Calculated properties

rock-salt USb, (001)-oriented surface, 12.2 Å film | TM (remark: doubtful: it includes the strain energy of another functional's geometry) | γ<sub>surf</sub> 0.65 J/m²
YWN<sub>2</sub> in Pnma, no. 62, (001)-oriented surface, 5.2 Å film | vdW-DF (remark: doubtful: it includes the strain energy of another functional's geometry) | γ<sub>surf</sub> 2.39 J/m²
Mg<sub>2</sub>FeGa<sub>3</sub> in P6<sub>3</sub>/mmc, no. 194, (10-10)-oriented surface, 13.5 Å film | DFT-PBEsol | γ<sub>surf</sub> 0.86 J/m²
Ir3Cu2 in R-3m, (10-11) surface, 9.2 Å film | DFT-PBEsol | γ<sub>surf</sub> 2.77 J/m²
CaLa<sub>2</sub>Ni<sub>4</sub>Ga<sub>2</sub> in C2/m, no. 12, (010)-oriented surface, 4.1 Å film | DFT-PBEsol | γ<sub>surf</sub> 1.19 J/m²
Ag5Te2Se in C2/c, (010) surface, 13.4 Å film | PET-MAD-S 1.6 (machine-learned potential) | γ<sub>surf</sub> 0.24 J/m²
SrSn2Ge2 in P-3m1, (10-11) surface, 10.6 Å film | r2SCAN+rVV10 (remark: doubtful: it includes the strain energy of another functional's geometry) | γ<sub>surf</sub> 0.59 J/m²
scheelite-type YVO<sub>4</sub>, (101)-oriented surface, 4.6 Å film | DFT-r2SCAN | γ<sub>surf</sub> 0.80 J/m²
NiNbO<sub>4</sub> in C2/m, no. 12, (100)-oriented surface, 11.4 Å film | DFT-r2SCAN | γ<sub>surf</sub> 1.36 J/m²
ScAu<sub>2</sub>Zn in Fm-3m, no. 225, (110)-oriented surface, 4.6 Å film | DFT-HSE06 (remark: doubtful: it includes the strain energy of another functional's geometry) | γ<sub>surf</sub> 1.04 J/m²
ScMnGe in P4/nmm, (001) surface, 13.4 Å film | vdW-DF2 (remark: doubtful: it includes the strain energy of another functional's geometry) | γ<sub>surf</sub> 0.96 J/m²
Au in R-3m, (0001) surface, 4.8 Å film | EAM (force field) | γ<sub>surf</sub> 0.75 J/m² [measured: Au (fcc, Fm-3m): mean surface energy 1.4 J/m² (solid surface tension)]
YBiSe in P4/nmm, no. 129, (100)-oriented surface, 4.2 Å film | DFT-r2SCAN | γ<sub>surf</sub> 0.24 J/m²
Sc<sub>4</sub>CP<sub>2</sub> in Pbam, no. 55, (010)-oriented surface, 15.5 Å film | DFT-r2SCAN | γ<sub>surf</sub> 1.70 J/m²
Mg<sub>2</sub>ScSn<sub>3</sub> in Cmmm, no. 65, (100)-oriented surface, 4.5 Å film | r2SCAN+D3(BJ)-ATM | γ<sub>surf</sub> 0.86 J/m²
Ni<sub>4</sub>Cu<sub>3</sub> in I4/mmm, no. 139, (100)-oriented surface, 3.7 Å film | MACE-MPA-0 (machine-learned potential) | γ<sub>surf</sub> 2.01 J/m²
SrCrF<sub>6</sub> in R-3m, no. 166, (11-20)-oriented surface, 7.1 Å film | DFT-r2SCAN (remark: doubtful: the reference from which the result counts may be unsound) | γ<sub>surf</sub> 0.14 J/m²
Pb<sub>4</sub>SnSe<sub>5</sub> in C2/m, no. 12, (110)-oriented surface, 8.1 Å film | N12 (remark: doubtful: it includes the strain energy of another functional's geometry) | γ<sub>surf</sub> 0.26 J/m²
K2SrZn2S4 in C2/m, (010) surface, 8.0 Å film | DFT-PBEsol | γ<sub>surf</sub> 0.59 J/m²
SrZn<sub>2</sub> in P6<sub>3</sub>/mmc, no. 194, (10-10)-oriented surface, 10.0 Å film | r2SCAN+D3(BJ) | γ<sub>surf</sub> 0.74 J/m²
NaAlSe2 in I4/mcm, (100) surface, 15.1 Å film | optB86b-vdW (remark: doubtful: it includes the strain energy of another functional's geometry) | γ<sub>surf</sub> 0.33 J/m²
tetragonal CaWO<sub>4</sub>, (101)-oriented surface, 9.5 Å film | PET-OMAD-S (machine-learned potential) | γ<sub>surf</sub> 0.61 J/m²
BaIrP in Cmce, (110) surface, 9.1 Å film | PET-OMat-S (machine-learned potential) | γ<sub>surf</sub> 0.71 J/m²
Zn<sub>2</sub>GaPN<sub>4</sub> in I-4, no. 82, (100)-oriented surface, 6.7 Å film | DFT-r2SCAN (remark: doubtful: the cell's symmetry or starting geometry may have kept it from a lower structure) | γ<sub>surf</sub> 3.05 J/m²